Simulation summary

Formula, Symmetry, System, Theory, Remark, Result
Fe3Pt2Ni3, "Pmmm, no. 47", "Fe_Ni^{0} defect (next to 4 Fe, 4 Ni and 4 Pt), simulation box of 32 atoms", DFT-r2SCAN, -, average outward relaxation of the first-neighbor shell around the defect 0.016 Å; maximum change in position of a host atom 0.035 Å
Ta5Nb6Pd, "Immm, no. 71", "(001) facet, 20.6 Å slab", DFT-r2SCAN, -, workfunction 4.60 eV
TiAg3Zn12, P4/mmm, "Au substituting for Ag (site 1 of 2), 1 in 6", DFT-HSE06, -, ΔE_sub -0.47 eV
Cs2TiBr5I, "I4mm, no. 107", "(100) facet, 11.5 Å slab", DFT-HSE06, -, IP 6.74 eV
Y2InAlN4, "Pm, no. 6", "Si_Al defect, substituted fraction x = 1/4", r2SCAN+rVV10, doubtful, ΔE_sub 1.08 eV
Co3PtNi2, "C2/m, no. 12", "(100) facet, 11.4 Å slab", N12, doubtful: it includes the strain energy of another functional's geometry, surface formation energy 2.23 J m-2
ZrTiCo2Ge2, "Cm, no. 8", -, optB88-vdW, -, DOS near E_F (about ±0.4 eV) 0.806 states/eV per atom
SrO2, "Cmcm, no. 63", "(100) facet, 12.9 Å slab", HSE12, -, computed direct band gap 4.434 eV